Computed values

amorphous In-Ga-Zn-O (In:Ga:Zn = 1:3:6), Zn atom (bonded to 4 O; 3.93 Å from the defect) at interstitial H (charge -1; as a hydroxyl; nearest metals Zn at 2.6 Å, Zn at 2.7 Å, Zn at 2.9 Å, Ga at 3.0 Å and In at 3.2 Å) by r²SCAN (remark: not checked against measurements; a learned potential made the glass; it may ionize in a larger cell; metals trap two of the electrons, and in HSE06 such forms are almost never as stable as charge +1; without the cell's charged background, about 0.2 eV higher per unit of positive charge; with the core hole its sign may differ) => initial-state Zn 1s binding-energy shift (relative to its element's mean in the defect-free film) -0.02 eV, initial-state Zn 1s binding-energy shift (relative to the same atom without the defect) 0.05 eV
amorphous gallium zinc oxide with an atomic Ga:Zn ratio of 1:5, Zn atom (neighbours O at 1.87, 1.90 and 2.17 Å; H at 1.62 Å; nearest metal Zn at 2.95 Å; 1.62 Å from the defect) at an O vacancy holding one H (charge +1; as H on metal; the missing O was bonded to 1 Ga and 2 Zn; nearest metals Zn at 1.7 Å, Zn at 1.8 Å, Ga at 2.9 Å, Zn at 3.0 Å and Zn at 3.5 Å) by r²SCAN (remark: not checked against measurements; a learned potential made the glass; without the cell's charged background, about 0.2 eV higher per unit of positive charge; with the core hole its sign may differ) => initial-state Zn 1s binding-energy shift (relative to its element's mean in the defect-free film) 0.18 eV, initial-state Zn 1s binding-energy shift (relative to the same atom without the defect) 0.21 eV
amorphous indium zinc oxide with an atomic In:Zn ratio of 1:5, Zn atom (bonded to 4 O; 3.60 Å from the defect) at interstitial H (charge -1; as H on metal; nearest metals Zn at 1.7 Å, Zn at 1.7 Å, Zn at 1.9 Å, Zn at 3.1 Å and Zn at 3.2 Å) by r²SCAN (remark: not checked against measurements; a learned potential made the glass; usually not the lowest form at this charge; without the cell's charged background, about 0.2 eV higher per unit of positive charge; with the core hole its sign may differ) => initial-state Zn 1s binding-energy shift (relative to its element's mean in the defect-free film) -0.06 eV, initial-state Zn 1s binding-energy shift (relative to the same atom without the defect) -0.15 eV
amorphous gallium zinc oxide with an atomic Ga:Zn ratio of 2:1, Zn atom (bonded to 4 O; to 3 O without the defect; 3.81 Å from the defect) at an O vacancy (charge 0; the missing O was bonded to 2 Ga and 1 Zn; nearest metals Ga at 1.5 Å, Ga at 1.6 Å, Zn at 3.3 Å, Ga at 3.3 Å and Ga at 3.5 Å) by r²SCAN (remark: not checked against measurements; a learned potential made the glass; with the core hole its sign may differ) => initial-state Zn 1s binding-energy shift (relative to its element's mean in the defect-free film) 0.05 eV, initial-state Zn 1s binding-energy shift (relative to the same atom without the defect) -0.29 eV